We ran r2SCAN+D3(BJ) on a neutral V_{Te} center (site 2 of 3) in Pt₃HfSe₅Te₃ (P3m1, #156) (supercell of 36 atoms) and found that its density of states N(E) averaged over approximately E_F ± 0.4 eV is 0.361 states/eV per atom.
We ran LDA (VWN) on a neutral Zn vacancy (next to 4 Pt and 4 Zn) in La2Pt5Zn5 (Pmmm) (24-atom cell) and found that its density of states N(E) averaged over approximately E_F ± 0.4 eV is 0.457 states/eV per atom.
We ran r2SCAN+rVV10 on BaIr (R-3m) and found that its density of states N(E) averaged over approximately E_F ± 0.4 eV is 0.791 states/eV per atom and its max. atomic spin moment m_s is 0.533 μ_B.
We ran AM05 on a Mo_{W} center in WNb₃C₄ (R-3m, #166) (1/4 substitution) and found that its density of states N(E) averaged over approximately E_F ± 0.4 eV is 0.390 states/eV per atom.
We ran DFT (r2SCAN) on MoW₂Ge₃Si₃ (Cm, #8) and found that its density of states N(E) averaged over approximately E_F ± 0.4 eV is 0.147 states/eV per atom.
When a neutral V_{O} center in Ga₂Y₄O (I4/mmm, #139) (supercell of 35 atoms) is calculated with DFT (PBEsol), the density of states N(E) averaged over approximately E_F ± 0.4 eV is 0.612 states/eV per atom.
When Bi substituting for Hf (13-fold site) in Hf3Te2 (I4/mmm) (1 in 15) is calculated with HSE06+D3(BJ), the density of states N(E) averaged over approximately E_F ± 0.4 eV is 0.422 states/eV per atom.
When a neutral Pt vacancy (site 1 of 5) in Pt12AuSb3 (P4/mmm) (32-atom cell) is calculated with r2SCAN+SOC, the density of states N(E) averaged over approximately E_F ± 0.4 eV is 0.455 states/eV per atom.
When a P_{As} center in Pd₄ScAs₂ (P4₂/mnm, #136) (1/8 substitution) is calculated with r2SCAN-L, the density of states N(E) averaged over approximately E_F ± 0.4 eV is 0.574 states/eV per atom.
When a two-dimensional crystal of TcAg₂Br₆ is calculated with MS-B86bl, the density of states N(E) averaged over approximately E_F ± 0.4 eV is 0.855 states/eV per atom.
When NbZrCN (P3m1, #156) is calculated with DFT (PBEsol), the density of states N(E) averaged over approximately E_F ± 0.4 eV is 0.289 states/eV per atom, the G_VRH is 154.4 GPa, the VRH Young's modulus is 389.6 GPa, the single-crystal elastic constant C11 is 487.5 GPa, the single-crystal elastic constant C12 is 169.1 GPa and the single-crystal elastic constant C13 is 147.3 GPa.
When Ge substituting for As in TaNbCAs (P-3m1) (1 in 8) is calculated with DFT (PBEsol), the density of states N(E) averaged over approximately E_F ± 0.4 eV is 0.331 states/eV per atom.
When a neutral Si vacancy (site 2 of 4) in WSi4C5 (R3m) (40-atom cell) is calculated with GFN1-xTB (tight binding), the density of states N(E) averaged over approximately E_F ± 0.4 eV is 0.301 states/eV per atom.
When In substituting for Nb in D022 NbAl3 (I4/mmm) (20% In) is calculated with DFT (r2SCAN), the density of states N(E) averaged over approximately E_F ± 0.4 eV is 0.394 states/eV per atom.
When a neutral V_{Si} center (site 8 of 8) in Si₂CGe (Cm, #8) (supercell of 48 atoms) is calculated with DFT-LDA, the density of states N(E) averaged over approximately E_F ± 0.4 eV is 0.165 states/eV per atom.
We ran DFT (r2SCAN) on a F_{O} center (site 1 of 4) in VTiNb₂O₈ (Imm2, #44) (1/24 substitution) and found that its density of states N(E) averaged over approximately E_F ± 0.4 eV is 0.312 states/eV per atom, its spin polarization near the Fermi level is 65.84 %, its net spin magnetisation per cell is 10 μ_B and its max. atomic spin moment m_s is 1.955 μ_B.
When a neutral Nᵢ center in TaHfK₂O₆ (Fm-3m, #225) (supercell of 40 atoms) is calculated with HSE03, the density of states N(E) averaged over approximately E_F ± 0.4 eV is 0.197 states/eV per atom.
When a Sb_{Hf} center (site 2 of 2) in SnTaHf₂S₈ (P3m1, #156) (1/8 substitution) is calculated with r2SCAN+D3(BJ), the density of states N(E) averaged over approximately E_F ± 0.4 eV is 0.202 states/eV per atom.
We ran DFT (PBEsol) on a neutral Siᵢ center in Al₃Pt₄Sr₂Si (C222, #21) (supercell of 30 atoms) and found that its density of states N(E) averaged over approximately E_F ± 0.4 eV is 0.451 states/eV per atom.
We ran TM on cubic Laves phase ThMg₂ and found that its density of states N(E) averaged over approximately E_F ± 0.4 eV is 0.976 states/eV per atom.
When a Ge_{Si} center in Zr₃SiN (Cmcm, #63) (1/6 substitution) is calculated with HISS, the density of states N(E) averaged over approximately E_F ± 0.4 eV is 0.343 states/eV per atom.
When a neutral Pt-on-Nb antisite (site 2 of 2) in a sheet of PtSnNb2S8 (36-atom cell) is calculated with DFT (PBEsol), the density of states N(E) averaged over approximately E_F ± 0.4 eV is 0.262 states/eV per atom.
We ran TM on SnTaS₂Se₂ (P-3m1, #164) and found that its density of states N(E) averaged over approximately E_F ± 0.4 eV is 0.297 states/eV per atom.
When a neutral V_{Zn} center in ZnPdNbTi (P4mm, #99) (supercell of 32 atoms) is calculated with DFT (PBEsol), the density of states N(E) averaged over approximately E_F ± 0.4 eV is 0.833 states/eV per atom.
We ran vdW-DF-cx on V₅S₄ (I4/m, #87) and found that its density of states N(E) averaged over approximately E_F ± 0.4 eV is 0.607 states/eV per atom.
We ran hybrid DFT (HSE06) on a neutral V_{Zn} center (next to 12 Zn) in AlZn₇ (C2/m, #12) (supercell of 32 atoms) and found that its density of states N(E) averaged over approximately E_F ± 0.4 eV is 0.280 states/eV per atom.
We ran hybrid DFT (HSE06) on ZnLaSi (F222, #22) and found that its density of states N(E) averaged over approximately E_F ± 0.4 eV is 0.444 states/eV per atom.
We ran DFT (r2SCAN) on PtCoMnTi (F-43m, #216) and found that its density of states N(E) averaged over approximately E_F ± 0.4 eV is 0.461 states/eV per atom, its spin polarization near the Fermi level is 50.02 % and its max. atomic spin moment m_s is 3.867 μ_B.
When Pt₃SrSi₂ (P6/mmm, #191) is calculated with DFT (PBEsol), the density of states N(E) averaged over approximately E_F ± 0.4 eV is 0.491 states/eV per atom.
We ran DFT-LDA on a Ge_{Bi} center (site 2 of 2) in Bi₄CuTe₇ (P-3m1, #164) (1/12 substitution) and found that its density of states N(E) averaged over approximately E_F ± 0.4 eV is 0.474 states/eV per atom.
We ran hybrid DFT (HSE06) on a neutral V_{Au} center (site 2 of 2) in Au₂Ti₃Zr₃ (Pmm2, #25) (supercell of 32 atoms) and found that its density of states N(E) averaged over approximately E_F ± 0.4 eV is 0.688 states/eV per atom.
When a neutral Ta vacancy in a sheet of Zr2TaSe6 (36-atom cell) is calculated with DFT-LDA, the density of states N(E) averaged over approximately E_F ± 0.4 eV is 0.253 states/eV per atom.